Crystal & Symmetry & Case & Theory & Remark & Result \\
\hline
PtCs$_2$F$_4$Br$_2$ & I4/mmm, tetragonal & - & r2SCAN meta-GGA & - & mean electron effective mass 0.45 electron masses \\
In8As7Sb & P-4m2 & Si substituting for In (next to 3 As and 1 Sb), 1 in 16 & MACE-MPA-0 (machine-learned potential) & - & substitution energy 1.0 eV \\
Ag2HgGeS3Se & Cm & (010) surface, 7.9 Å film & DFT (PBEsol) & - & ionization potential 6.1 eV \\
Fe$_3$MoHf$_2$ & R$\bar{3}$m, rhombohedral & Re substitutional on Mo, 1/4 substitution & PBEsol+DMFT & not the ground state & largest lasting moment of a d shell in the paramagnet 0.464 μB; largest instantaneous moment of a d shell 1.842 μB \\
Sn$_3$In$_3$Au$_3$Pd & P3m1, trigonal & neutral Sn-on-Au antisite defect (next to 1 Au, 1 In and 6 Sn), 30-site supercell & r2SCAN meta-GGA & doubtful & density of states within about 0.4 eV of the Fermi level 0.359 states/eV per atom \\
Al$_2$Cu$_2$PtRhTi$_2$ & P$\bar{4}$m2, tetragonal & Ga substitutional on Pt, 1/4 substitution & HSE06 hybrid DFT & - & substitution energy 1.8 eV \\
BaCuCrTe3 & P21/m & - & DFT (PBEsol) & - & bulk modulus 40 GPa \\
LuY$_3$La$_2$O$_9$ & P3m1, trigonal & - & DD-RSH-CAM & - & calculated widest gap near the Fermi level 6.795 eV; calculated gap between filled and empty levels 6.795 eV \\
MgAg2Zn & Fm-3m & Pb substituting for Mg, 1 in 8 & DFT-LDA & doubtful: it includes the strain energy of another functional's geometry & substitution energy 1.7 eV \\
Hf2Ga2Al & Fdd2 & (100) surface, 11.6 Å film & DFT (PBEsol) & - & work function 4.0 eV \\
W2RuPt & I4/mmm & (100) surface, 7.8 Å film & r2SCAN meta-GGA & - & mean distance to the nearest neighbour 2.643 Å; distance between the film's outermost nuclei 5.803 Å; shortest distance between two atoms 2.617 Å \\
Zn$_6$SSe$_2$Te$_3$ & Cm, monoclinic & - & GLLB-SC & - & calculated widest gap near the Fermi level 0.969 eV; calculated gap between filled and empty levels 0.969 eV \\